First-principles data

A C atom (in C12H31MoN4; bonded to 3 H and C; one of 6 alike) of reacted Mo(NtBu)2(NMe2)2 (turned into C12H31MoN4 (with H from the slab, on O)) on amorphous SiO2 with 4.1 OH per nm² (coverage 0.34 per nm²) was studied in PBEsol ΔSCF on r2SCAN+rVV10 geometries (remark: not checked against measurements; one small patch, and a learned potential made the glass; the surface is metastable, as it has a lower form; other products may be lower), where its core-level C 1s binding-energy shift (relative to C bonded to 3 H and C in gaseous Mo(NtBu)2(NMe2)2) equals -0.06 eV.